Simulation summary

- reaction of HF with Si(NH2)3–N(CH3)2 (model compound for SiCN) that cleaves the Si–N linkage in aqueous solution, 3 further explicit waters, etchant at 1 mol/L, associative path: r²SCAN-D4/SMD//B3LYP-D4 (remark: this method missed its lab check) ΔG_RC relative to isolated reactants (T = 25 °C) -34.5 kJ mol⁻¹, G_rel of the 1st TS (forming Si–F bond, 25 °C, zero at separated reactants) -8.6 kJ mol⁻¹, ΔG_IM relative to the sum of the isolated reactants (adduct intermediate, T = 25 °C) -58.3 kJ mol⁻¹, Gibbs free energy change ΔG on going from the separated reactants to the second TS (Si–N scission) at 25 °C -47.9 kJ mol⁻¹, ΔG_PC relative to isolated reactants (T = 25 °C) -110.1 kJ mol⁻¹
- reaction of Si(GeH3)(OH)2–GeH3 (model compound for SiGe) with HF and the H3O⁺ ion that cleaves the Si–Ge linkage in water, 3 further explicit waters, etchant at 1 mol/L, its parts already together, associative path: r²SCAN-D4/SMD//B3LYP-D4 (remark: this method missed its lab check) ΔG_RC relative to isolated reactants (T = 25 °C) 14.3 kJ mol⁻¹, Gibbs free energy of the first transition state (Si-F bond formation and H transfer) relative to the separated reactants at 25 °C 62.9 kJ mol⁻¹, free-energy difference at 25 °C (first intermediate, an adduct, minus separated reactants) 55.1 kJ mol⁻¹, Gibbs free energy change ΔG on going from the separated reactants to the second TS (Si–Ge scission) at 25 °C 73.5 kJ mol⁻¹, ΔG(separated reactants → Int2) at 25 °C, with the bond cleaved and a new substituent on the central atom 54.8 kJ mol⁻¹, ΔG_PC relative to isolated reactants (T = 25 °C) -90.2 kJ mol⁻¹
- bond-breaking attack by two HF on the Si–C bond of the low-k SiOCH model cluster Si(OH)3–CH3 in water, 3 further explicit waters, etchant at 1 mol/L, its parts already together, associative path: DLPNO-CCSD(T)/CBS//B3LYP-D4 plus ωB97M-V/SMD solvation (remark: this method missed its lab check) ΔG_RC relative to isolated reactants (T = 25 °C) 26.6 kJ mol⁻¹, G_rel of the 1st TS (forming Si–F bond, 25 °C, zero at separated reactants) 75.5 kJ mol⁻¹, ΔG_IM relative to the sum of the isolated reactants (adduct intermediate, T = 25 °C) 64.9 kJ mol⁻¹, Gibbs free energy change from the separate reactants to transition state 2 (Si–C bond rupture with 2 H transfers) at 25 °C 179.5 kJ mol⁻¹, ΔG_PC relative to isolated reactants (T = 25 °C) -91.0 kJ mol⁻¹
- hydrolysis of the Si–C bond in SiF3-CH2SiH3 (a cluster model of SiC or SiCO) by water in aqueous solution, 3 further explicit waters, in pure water, associative path: PBE0-D3(BJ)/SMD//B3LYP-D4 (remark: this method missed its lab check) ΔG_RC relative to isolated reactants (T = 25 °C) 19.5 kJ mol⁻¹, G_rel of the 1st TS (forming Si–O bond, 25 °C, zero at separated reactants) 35.9 kJ mol⁻¹, free-energy difference at 25 °C (first intermediate, an adduct, minus separated reactants) 23.1 kJ mol⁻¹, relative free energy of the second transition structure (H transfer) at 25 °C, with the sum of the isolated reactants set to zero 26.2 kJ mol⁻¹, G_rel of intermediate 2 (adduct, 25 °C, reference: reactants at infinite separation) 21.9 kJ mol⁻¹, Gibbs energy of the third transition state relative to the separated reactants (Si-C breaks and H transfer, 25 °C) 146.0 kJ/mol
- Ge-Si bond oxidation in an aqueous medium with HOCl as the oxidizing agent (SiGe represented by a GeH2(SiH3)-SiH3 cluster), 3 further explicit waters, etchant at 1 mol/L, one-step oxidation: PBE0-D3(BJ)/SMD//B3LYP-D4 (remark: this method missed its lab check) ΔG_RC relative to isolated reactants (T = 25 °C) 30.1 kJ mol⁻¹, Gibbs energy of the transition state relative to the separated reactants (Ge-O forms, Si-O forms, Ge-Si breaks, O-Cl breaks and H transfer, 25 °C) 86.5 kJ/mol, ΔG_PC relative to isolated reactants (T = 25 °C) -324.0 kJ mol⁻¹
- aqueous reaction of water with the Sc2O3 model cluster Sc(OH)2(H2O)-OSc(OH)2(H2O) that breaks the Sc–O bond, 3 further explicit waters, in pure water, hydrolysis: r²SCAN-D4/SMD//B3LYP-D4 (remark: this method missed its lab check; includes the metal's uptake of water; the metal may hold too few waters; forms with a further bridge, which can be much lower, were left out) ΔG_RC relative to isolated reactants (T = 25 °C) -52.7 kJ mol⁻¹, transition-state Gibbs energy with respect to the separated reactants (Sc–O scission, 25 °C) -14.6 kJ mol⁻¹, ΔG_PC relative to isolated reactants (T = 25 °C) -36.5 kJ mol⁻¹
- cleavage of the Si–C bond in Si(OH)3-CH2SiH3 (model cluster for SiC or SiCO) by aqueous OH⁻, 1 further explicit water, etchant at 1 mol/L, associative path: LC-ωPBE-D3(BJ)/SMD//B3LYP-D4 (remark: this method missed its lab check; with so few waters the separated reactants lie too high, so the etchant seems too reactive) ΔG_RC relative to isolated reactants (T = 25 °C) -18.8 kJ mol⁻¹, Gibbs free energy of the first transition state (Si-O bond formation and H transfer) relative to the separated reactants at 25 °C 34.3 kJ mol⁻¹, ΔG_IM relative to the sum of the isolated reactants (adduct intermediate, T = 25 °C) 7.0 kJ mol⁻¹, ΔG of TS2 vs. separated reactants (Si–C cleavage + H transfer, 25 °C) 79.9 kJ mol⁻¹, ΔG_PC relative to isolated reactants (T = 25 °C) -94.9 kJ mol⁻¹
- aqueous cleavage of the Sn-O bond of Sn(OH)3-OZn(OH)(H2O)2 (a cluster model of an oxide of In, Ga, Zn or Sn, such as IGZO or ITO) by water, 3 further explicit waters, in pure water, hydrolysis: PBE0-D3(BJ)/SMD//B3LYP-D4 (remark: this method missed its lab check; includes the metal's uptake of water; the metal may hold too few waters; forms with a further bridge, which can be much lower, were left out) ΔG_RC relative to isolated reactants (T = 25 °C) -92.0 kJ mol⁻¹, transition-state Gibbs energy with respect to the separated reactants (Sn–O scission, 25 °C) -49.9 kJ mol⁻¹, ΔG_PC relative to isolated reactants (T = 25 °C) -61.8 kJ mol⁻¹
- the aqueous oxidation of the Ge-H bond of Ge(OH)3-H by peracetic acid, 3 further explicit waters, etchant at 1 mol/L, multistep oxidation: ωB97M-V/SMD//B3LYP-D4 (remark: this method missed its lab check) ΔG_RC relative to isolated reactants (T = 25 °C) 20.3 kJ mol⁻¹, relative Gibbs free energy of TS1 (Ge-O bond forming and 2 H transfers, 25 °C, separated reactants set to zero) 64.7 kJ mol⁻¹, ΔG_IM relative to the sum of the isolated reactants (adduct intermediate, T = 25 °C) 48.7 kJ mol⁻¹, ΔG_PC relative to isolated reactants (T = 25 °C) -362.9 kJ mol⁻¹
- Si–N scission by OH⁻(aq) in SiH(NH2)2-NHSiH3 (H-rich nitride/polysilazane cluster model), 3 further explicit waters, etchant at 1 mol/L, associative path: ωB97M-V/SMD//B3LYP-D4 (remark: this method missed its lab check) ΔG_RC relative to isolated reactants (T = 25 °C) 29.9 kJ mol⁻¹, G_rel of the 1st TS (forming Si–O bond, 25 °C, zero at separated reactants) 54.5 kJ mol⁻¹, free-energy difference at 25 °C (first intermediate, an adduct, minus separated reactants) 18.5 kJ mol⁻¹, relative free energy of the second transition structure (H transfer) at 25 °C, with the sum of the isolated reactants set to zero 56.6 kJ mol⁻¹, G_rel of intermediate 2 (adduct, 25 °C, reference: reactants at infinite separation) 40.7 kJ mol⁻¹, ΔG(TS3, Si–N cleavage) vs. separated reactants at 25 °C 46.4 kJ mol⁻¹
- Ga–O bond cleavage in Ga(OH)F(H2O)-OGa(OH)2(H2O) (a cluster model of Ga2O3) by F⁻ in aqueous solution, 3 further explicit waters, etchant at 1 mol/L, a path on which the metal first binds the new group: r²SCAN-D4/SMD//B3LYP-D4 (remark: this method missed its lab check; includes the metal's uptake of water; the metal may hold too few waters; forms with a further bridge, which can be much lower, were left out) ΔG_RC relative to isolated reactants (T = 25 °C) -17.0 kJ mol⁻¹, Gibbs free energy of the first transition state (Ga-F bond formation and H transfer) relative to the separated reactants at 25 °C -10.2 kJ mol⁻¹, intermediate free energy referenced to the free reactants (bond not yet broken, entering group other than water bonded to the metal, 25 °C) -31.3 kJ mol⁻¹, Gibbs free energy change ΔG on going from the separated reactants to the second TS (Ga–O scission) at 25 °C -7.5 kJ mol⁻¹, ΔG_PC relative to isolated reactants (T = 25 °C) -22.4 kJ mol⁻¹
- the aqueous cleavage of the Si-O bond of SiH(OH)2-OSiH3 (a cluster model of hydrogen silsesquioxane) by HF, 3 further explicit waters, etchant at 1 mol/L, associative path: LC-ωPBE-D3(BJ)/SMD//B3LYP-D4 (remark: this method missed its lab check) ΔG_RC relative to isolated reactants (T = 25 °C) 16.0 kJ mol⁻¹, Gibbs free energy of the first transition state (Si-F bond formation and H transfer) relative to the separated reactants at 25 °C 58.0 kJ mol⁻¹, free-energy difference at 25 °C (first intermediate, an adduct, minus separated reactants) 43.1 kJ mol⁻¹, G_rel of intermediate 2 (adduct, 25 °C, reference: reactants at infinite separation) 36.0 kJ mol⁻¹, ΔG_PC relative to isolated reactants (T = 25 °C) 16.5 kJ mol⁻¹
- aqueous reaction of water with the SiO2 model cluster Si(OSiH3)F2-OSiH3 that breaks the Si–O bond, 3 further explicit waters, in pure water, associative path: PBE0-D3(BJ)/SMD//B3LYP-D4 (remark: this method missed its lab check) ΔG_RC relative to isolated reactants (T = 25 °C) 27.3 kJ mol⁻¹, G_rel of the 1st TS (forming Si–O bond, 25 °C, zero at separated reactants) 44.6 kJ mol⁻¹, free-energy difference at 25 °C (first intermediate, an adduct, minus separated reactants) 28.8 kJ mol⁻¹, G_rel of intermediate 2 (adduct, 25 °C, reference: reactants at infinite separation) 35.7 kJ mol⁻¹, Gibbs free energy of TS3 (H transfer) relative to the separated reactants at 25 °C 39.7 kJ mol⁻¹, Gibbs free energy of the third intermediate (adduct) relative to the separated reactants at 25 °C 41.2 kJ mol⁻¹
- wet-chemical scission of the organosilicate low-k model compound Si(OSiH3)3–CH3 at its Si–C bond by F⁻ plus NH4⁺ in aqueous medium, 3 further explicit waters, etchant at 1 mol/L, its parts already together, direct path with no adduct: LC-ωPBE-D3(BJ)/SMD//B3LYP-D4 (remark: this method missed its lab check) ΔG_RC relative to isolated reactants (T = 25 °C) 35.2 kJ mol⁻¹, Gibbs energy of the transition state relative to the separated reactants (Si-F forms, Si-C breaks and H transfer, 25 °C) 187.5 kJ/mol, ΔG_PC relative to isolated reactants (T = 25 °C) -53.2 kJ mol⁻¹
- the aqueous cleavage of the Ge-Cl bond of Ge(OH)3-Cl by H3PO4, 3 further explicit waters, etchant at 1 mol/L, associative path: r²SCAN-D4/SMD//B3LYP-D4 (remark: this method missed its lab check) ΔG_RC relative to isolated reactants (T = 25 °C) 7.3 kJ mol⁻¹, G_rel of the 1st TS (forming Ge–O bond, 25 °C, zero at separated reactants) 20.4 kJ mol⁻¹, free-energy difference at 25 °C (first intermediate, an adduct, minus separated reactants) -2.5 kJ mol⁻¹, relative free energy of the second transition structure (H transfer) at 25 °C, with the sum of the isolated reactants set to zero 11.9 kJ mol⁻¹, G_rel of intermediate 2 (adduct, 25 °C, reference: reactants at infinite separation) 8.9 kJ mol⁻¹, Gibbs free energy of TS3 (Ge-Cl bond cleavage and H transfer) relative to the separated reactants at 25 °C 10.2 kJ mol⁻¹
- aqueous cleavage of the Si-O bond of SiF3-OSO2OH (a cluster model of SiO2 in sulfuric acid) by HF with H3O⁺, 3 further explicit waters, etchant at 1 mol/L, its parts already together, associative path: ωB97M-V/SMD//B3LYP-D4 (remark: this method missed its lab check) ΔG_RC relative to isolated reactants (T = 25 °C) -5.4 kJ mol⁻¹, Gibbs free energy of the first transition state (Si-F bond formation and H transfer) relative to the separated reactants at 25 °C 11.0 kJ mol⁻¹, ΔG_IM relative to the sum of the isolated reactants (adduct intermediate, T = 25 °C) -21.5 kJ mol⁻¹, ΔG_PC relative to isolated reactants (T = 25 °C) -35.3 kJ mol⁻¹